Simulation summary

Within r²SCAN, OSc₃Zr (R3m) (spin-orbit: if heavy) is found to have a phonon-limited electrical resistivity at room temperature in the lowest-resistivity direction of 100.77 micro-ohm cm, an electrical resistivity anisotropy ratio (max/min) of 2.94, a Ziman resistivity ρ_e-ph at T = 77 K (r²SCAN plus SOC correction, if any) of 17.83 micro-ohm cm, a r2SCAN phonon-limited temperature coefficient of resistivity α at room temperature with any correction for spin-orbit coupling of 0.373 % per K, a τ_Drude (300 K, r2SCAN, SOC-corrected where applicable) of 7.9 fs and an unscreened free-carrier plasma energy (r2SCAN meta-GGA, any SOC correction included) of 2.18 eV. Within Boltzmann equation in r²SCAN, O₈SnSr₆ (Fm3̄m) is found to have a fractional contribution of intermode tunnelling to κ_ph at room temperature from the phonon Boltzmann equation in r2SCAN of 6.29 %, a κ_L,max/κ_L,min at room temperature (r2SCAN, BTE) of 1.00, a lowest directional κ_L at room temperature (r2SCAN, phonon BTE) of 5.39 W m-1 K-1, an average phonon linewidth-to-frequency ratio at room temperature from the Boltzmann transport equation with r2SCAN of 2.59 % and an orientationally averaged κ_lat at room temperature from r2SCAN of 5.4 W m-1 K-1.